Calculations on wolframite-type ScNbO4 (space group P2/c) with HSE06 (remark: without LO-TO splitting) yield an ω_max(Γ) of 837 cm⁻¹.
With the Bethe-Salpeter equation (on r2SCAN's bands), we obtain for distrontium stannate (space group #64) a S_1 exciton binding energy (BSE) of 0.432 eV, an exciton singlet–triplet splitting of 90.1 meV, a lowest bright exciton oscillator strength for optimally polarised light of 2.0 per nm³, a total oscillator strength of the first bright excitonic transition of 0.66 per nm³, an offset above S_1 of the lowest singlet exciton that is not optically dark of 165 meV and a splitting between the lowest singlet and the lowest bright exciton of 165 meV.
With r2SCAN+rVV10, we obtain for Na13Cd2 (space group #2) a ratio of the second-largest to the largest principal plasma energy of 0.97, a fraction of incident solar radiation absorbed by a flat surface of 11 %, a T_vis (daylight, 10 nm thick film) of 68 %, a LSPR quality factor −ε′/ε″ (λ = 633 nm) of 5.08, a reflectivity at 633 nm of 90 % and a polarization contrast in reflectance at 633 nm of 1 points.
With r2SCAN, we obtain for the (100) surface of Hg6Tl (space group P4/mmm) a vacuum work function of 4.01 eV.
With HSE06, we obtain for SiN2 (space group #205) a calculated band gap of 6.73 eV.
Calculations on Ni3(PO4)2 (space group Cmce) with r2SCAN+U (remark: the magnetic order is undecided) yield a magnetic moment per atom of 0.15 μB/atom.
With r2SCAN, we obtain for the (01-12) Zn3InAlO6 surface (space group #160) (remark: may be polar) a surface energy of 1.52 J/m2.
Calculations on ordered Hf0.2Zr0.8N (space group #87) with r2SCAN yield a B_0 of 267 GPa.
Calculations on Cs3MgH5 (space group #140) with r2SCAN+rVV10 yield a volumetric mass density of 3.34 g/cc, a decomposition energy (negative if stable) of 1 meV per atom and an E_coh of 2.11 eV per atom.
Calculations on Ca2In3Sn3 (space group #166) with r2SCAN yield a phonon-limited resistivity at 300 K along the most conductive direction (r2SCAN) of 19.25 μΩ cm, a r2SCAN electrical resistivity anisotropy ratio (max/min) of 1.10, a phonon-limited resistivity at 77 K from the Ziman formula (r2SCAN) of 4.38 μΩ cm, a phonon-limited temperature coefficient of resistivity α (r2SCAN, 300 K) of 0.341 % per K, a Drude relaxation time at 300 K (r2SCAN) of 5.0 fs and a plasma energy ħω_p (r2SCAN) of 7.04 eV.
With r2SCAN+U, quasi-harmonic to first order, we obtain for trirutile Cr2MoO6 an orientation-averaged CLTE at 300 K calculated with r²SCAN+U of 4.4 ×10⁻⁶ K⁻¹, a r²SCAN+U average coefficient of linear thermal expansion between 300 and 1000 K of 5.8 ×10⁻⁶ K⁻¹, an average Grüneisen parameter at 300 K (r2SCAN+U) of 1.00 and an αK_T at 300 K from r²SCAN+U of 2.87 MPa/K.
With r2SCAN, we obtain for Ti2Ir6B (space group #225) a ΔH_f of -0.76 eV per atom.
With r2SCAN+rVV10, we obtain for the (100) surface of SiSeS (space group P21/c) a surface energy of 0.12 J/m2.
Calculations on MgMo2O4 (space group Fd-3m) (bands: r2scan) with r2SCAN yield a frontier d-electron bandwidth W of 3.20 eV, a t_max (frontier d bands) of 0.516 eV and an on-site energy spread within the frontier d manifold of 0.18 eV.
With r2SCAN, harmonic, we obtain for NaGaGe2O6 (space group C2/c) a lowest zone-center optical phonon frequency from r2SCAN (imaginary modes shown as negative) of 92 cm⁻¹, a r2SCAN maximum zone-center phonon frequency without the nonanalytic correction of 930 cm⁻¹, a r2SCAN minimum phonon frequency ω_min over cell-doubling modes (< 0 if imaginary) of 55 cm⁻¹, a wavenumber of the largest imaginary mode at the r²SCAN level (written as negative, 0 if absent) of 0 cm⁻¹, a highest frequency in the r²SCAN phonon dispersion of 952 cm⁻¹ and a mean phonon wavenumber at the r²SCAN level of 390 cm⁻¹.
With r2SCAN, we obtain for Ag2SiTe2Se (space group Cmc21) an atomic volume of 28.4 Å3/atom.
Calculations on CaOsSi2 (space group #11) with Eliashberg theory (on r2SCAN's linear response, with PBEsol's spin-orbit correction) yield a Sommerfeld coefficient γ (r2SCAN, SOC-corrected where applicable) of 5.48 mJ/(mol K²), a superconducting transition temperature from anisotropic Eliashberg theory in r2SCAN, including any correction for spin-orbit coupling of 0.7 K, an electron-phonon coupling constant λ of 0.44, a T_c (isotropic Migdal–Eliashberg) of 0.6 K, a clean-limit λ_L (r2SCAN, SOC-corrected where applicable) of 63 nm and an intrinsic coherence length ξ_0 (r²SCAN, SOC-corrected where applicable) of 792 nm.
With r2SCAN, we obtain for BaSrLuBiO6 (space group #7) a hydrostatic piezoelectric strain constant of 0.5 pC/N, a largest shear piezoelectric strain constant of 4.2 pC/N, a max. thickness-shear k² of 0.6 % and a clamped piezoelectric film sensing FoM of 2.2 GV/m.
With r2SCAN, we obtain for BaSr3Zr4Se12 (space group Pm) a magnetic moment per atom of 0.00 μB/atom.
Calculations on Ni4As3Se5 (space group #146) with Meep, on r2SCAN+rVV10 yield a photomask dense-line image contrast of 96.0 % and a two-pitch best-focus delta of the mask of 7.2 nm.
Calculations on Sb4O5I2 (space group #14) with r2SCAN+D4, harmonic yield a lowest zone-center optical phonon frequency from r2SCAN (imaginary modes shown as negative) of -7 cm⁻¹, a r2SCAN maximum zone-center phonon frequency without the nonanalytic correction of 818 cm⁻¹, a r2SCAN minimum phonon frequency ω_min over cell-doubling modes (< 0 if imaginary) of -22 cm⁻¹, a wavenumber of the largest imaginary mode at the r²SCAN level (written as negative, 0 if absent) of -22 cm⁻¹ and a highest frequency in the r²SCAN phonon dispersion of 842 cm⁻¹.
Calculations on CuAlSeS (space group #24) (element: S, hole: whole) with r2SCAN, with a whole hole yield a position of the first maximum in the first derivative of the full-core-hole S K-edge XAS spectrum of 2472.7 eV, an energy of the first absorption maximum at the sulfur K edge in the full-core-hole (FCH) approximation of 2473.4 eV, a S K-edge XANES first-peak cross section (full core hole) of 0.161 Mb and a S K-edge XANES main peak position with a full core hole of 2473.4 eV.
With PBEsol with ACBN0's U's, we obtain for Ba2SrUO6 (space group Fm-3m) a DFT+U band gap with Hubbard U values from ACBN0 of 2.78 eV.
With Boltzmann equation in r2SCAN+U, we obtain for SrV2O5 (space group #59) (temperature: 600) a mean relative phonon linewidth at 600 K (BTE, r2SCAN+U) of 3.30 % and a proportion of κ_lat due to intermode phonon tunnelling at 600 K (Boltzmann transport, r²SCAN+U) of 10.88 %.